According to DD-PBE0 on HSE06 geometries, a La$_{\mathrm{Hf}}$-V$_{\mathrm{O}}$ pair in baddeleyite-type hafnium dioxide (charge -2, spin 1/2, on the O site with 3 Hf at a mean 2.08 Å, about C1 symmetry, nucleus: Hf with 7 O at 2.10 to 2.24 Å, 3.27 Å from the atom with the most spin) (remark: hardly checked against measurements for such a metal; the orbital term is left out, and may be large; the isotropic part lacks core polarization) has an A$_{iso}$(¹⁷⁷Hf) of -12.3 MHz and an axial part (A∥ − A$_{iso}$)/2 of the ¹⁷⁷Hf hyperfine tensor of 4.55 MHz.